DFT results

We ran r2SCAN on a neutral Au_Zn center (8-fold site) in La2Au3Zn6 [P31m] (33-site supercell, all Δμ = 0 relative to the elemental phases) and found that its E_form is -0.49 eV.

When a neutral V_Al center (next to 3 Al and 7 Mg) in BaMg7Al5 [Cm] (26-site supercell, all Δμ = 0 relative to the elemental phases) is calculated with r2SCAN, the E_form is 0.80 eV.

We ran r2SCAN on a neutral V_O center in Ba2CoReO6 [Fm-3m] (40-site supercell, all Δμ = 0 relative to the elemental phases) (remark: not the ground state; doubtful) and found that its E_form is 4.77 eV.

When a neutral V_Y center (site 1 of 2) in Y2ScInN4 [C2/m] (32-site supercell, all Δμ = 0 relative to the elemental phases) is calculated with LDA (remark: doubtful: it includes the strain energy of another functional's geometry), the E_form is 9.74 eV.

We ran r2SCAN on a neutral V_Hf center in HfZrCS [R3m] (28-site supercell, all Δμ = 0 relative to the elemental phases) and found that its E_form is 4.96 eV.

When a neutral Si_i center in HfCoSi [Pnma] (24-site supercell, all Δμ = 0 relative to the elemental phases) is calculated with PET-OMat-S (machine-learned potential), the E_form is 3.06 eV.

When a neutral Lu vacancy in LuScB2O6 [R-3] (40-atom cell, from the pure elements) is calculated with SevenNet-0 (machine-learned potential), the E_form is 13.97 eV.

We ran PBEsol on a neutral V_Ga center in Ag9Ga2Sn [P4/mmm] (24-site supercell, all Δμ = 0 relative to the elemental phases) (remark: doubtful) and found that its E_form is 0.77 eV.

When a neutral V_P center in Cs3Ag3P2 [R-3m] (32-site supercell, all Δμ = 0 relative to the elemental phases) is calculated with r²SCAN+SOC (remark: doubtful: it includes the strain energy of another functional's geometry), the E_form is 2.81 eV.

We ran PET-OMat-S (machine-learned potential) on a neutral Pt vacancy in WRu2Pt [P4/mmm] (32-atom cell, from the pure elements) and found that its E_form is 3.72 eV.

We ran r2SCAN on a neutral Ir_Ca center in Ca2Ir3ZnGa4 [P-4m2] (30-site supercell, all Δμ = 0 relative to the elemental phases) and found that its E_form is 3.68 eV.

When a neutral As vacancy (site 3 of 3) in Al4PAs3 [Pm] (32-atom cell, from the pure elements) is calculated with LDA (remark: doubtful: it includes the strain energy of another functional's geometry), the E_form is 4.18 eV.

When a neutral V_In center (9-fold site) in NaInSb [P1] (36-site supercell, all Δμ = 0 relative to the elemental phases) is calculated with r2SCAN (remark: doubtful), the E_form is 1.30 eV.

When a neutral O interstitial in Fr2AgSbCl6 [Fm-3m] (30-atom cell, from the pure elements) is calculated with r²SCAN+D3(BJ), the E_form is 2.58 eV.

We ran optPBE-vdW on a neutral V_Ga center (next to 2 As and 2 Sb) in In2Ga3As4Sb [Cm] (30-site supercell, all Δμ = 0 relative to the elemental phases) (remark: doubtful) and found that its E_form is 2.39 eV.

We ran BLYP on a neutral Ta_Co center in TaRuCoZn [F-43m] (32-site supercell, all Δμ = 0 relative to the elemental phases) (remark: doubtful: it includes the strain energy of another functional's geometry) and found that its E_form is 2.76 eV.